{"compound": "lone Ru ad-atom directly on TiC(100), with no layer in between", "method": "rev-vdW-DF2", "remark": "the same calculation in r2SCAN+rVV10 missed its lab check on barriers", "adatom migration barrier for hopping in the most favorable direction [eV]": 0.465}
{"compound": "lone Ru adatom on a double pseudomorphic Au layer supported on Ru(0001)", "method": "RPBE", "remark": "not checked against measurements; the adatom is metastable, as it's lower once it enters or rearranges the surface; the added element's arrangement is assumed", "adatom migration barrier for hopping in the most favorable direction [eV]": 0.757}
{"compound": "Ir adatom on Ir(111), ε_biax = +3%", "method": "DFT (PBEsol)", "remark": "not checked against measurements", "adatom migration barrier for hopping in the most favorable direction [eV]": 0.763}
{"compound": "atomic W on single-layer graphene (isolated adatom)", "method": "DFT (PBEsol)", "remark": "the same calculation in r2SCAN+rVV10 missed its lab check on barriers; assumes that the spin changes freely along the path; functionals disagree on its spin", "adatom migration barrier for hopping in the most favorable direction [eV]": 0.277}
{"compound": "single In adatom on the Co(0001) surface", "method": "r²SCAN+rVV10", "remark": "this method missed its lab check on barriers", "adatom migration barrier for hopping in the most favorable direction [eV]": 0.061}
{"compound": "single Ta adatom on the Pt(111) surface", "method": "r²SCAN+rVV10", "remark": "this method missed its lab check on barriers; the program warned about an electronic state", "adatom migration barrier for hopping in the most favorable direction [eV]": 0.246}
{"compound": "single silver adatom on the clean tantalum-terminated (0001) surface of θ-TaN", "method": "rev-vdW-DF2", "remark": "the same calculation in r2SCAN+rVV10 missed its lab check on barriers", "adatom migration barrier for hopping in the most favorable direction [eV]": 0.148}
{"compound": "a single Au adatom on bare β-Mo2N(001)", "method": "r²SCAN+rVV10", "remark": "this method missed its lab check on barriers; the slab's magnetism may be an artefact", "adatom migration barrier for hopping in the most favorable direction [eV]": 0.901, "surface migration energy by the hopping mechanism, second easiest direction [eV]": 0.973}
{"compound": "lone Au ad-atom directly on GaN(10-10), with no layer in between", "method": "r²SCAN+rVV10", "remark": "this method missed its lab check on barriers", "adatom migration barrier for hopping in the most favorable direction [eV]": 0.488, "surface migration energy by the hopping mechanism, second easiest direction [eV]": 0.774}
{"compound": "single molybdenum adatom on W(110) whose surface layer is a quarter Sn", "method": "r²SCAN+rVV10", "remark": "not checked against measurements; the added element's arrangement is assumed", "adatom migration barrier for hopping in the most favorable direction [eV]": 1.822, "E_exch, barrier for swapping with a top-layer atom [eV]": 2.025}
{"compound": "single adatom of Cu on the Mo(110) substrate capped with one pseudomorphic Ru layer", "method": "DFT (PBEsol)", "remark": "not checked against measurements; the added element's arrangement is assumed", "adatom migration barrier for hopping in the most favorable direction [eV]": 0.586, "surface migration energy by the hopping mechanism, second easiest direction [eV]": 0.586, "E_exch, barrier for swapping with a top-layer atom [eV]": 0.923}
{"compound": "lone Al ad-atom directly on RuAl(110), with no layer in between", "method": "rev-vdW-DF2", "remark": "the same calculation in r2SCAN+rVV10 missed its lab check on barriers", "adatom migration barrier for hopping in the most favorable direction [eV]": 0.742, "surface migration energy by the hopping mechanism, second easiest direction [eV]": 0.966}
{"compound": "isolated Mo atom on Cu(100) precovered with 1/4 monolayer of S", "method": "RPBE", "remark": "not checked against measurements; the adatom is metastable, as it's lower once it enters or rearranges the surface; functionals disagree on its spin; the added element's arrangement is assumed", "adatom migration barrier for hopping in the most favorable direction [eV]": 0.648}
{"compound": "Ag adatom on Ag(111), ε_biax = +3%", "method": "RPBE", "remark": "not checked against measurements", "adatom migration barrier for hopping in the most favorable direction [eV]": 0.060}
{"compound": "single Co adatom on the Rh(100) surface", "method": "r²SCAN+rVV10", "remark": "this method missed its lab check on barriers; the program warned about an electronic state", "adatom migration barrier for hopping in the most favorable direction [eV]": 0.812, "E_exch, barrier for swapping with a top-layer atom [eV]": 1.292}
{"compound": "single Al adatom on the Ta(110) surface", "method": "RPBE", "remark": "the same calculation in r2SCAN+rVV10 missed its lab check on barriers", "adatom migration barrier for hopping in the most favorable direction [eV]": 0.375}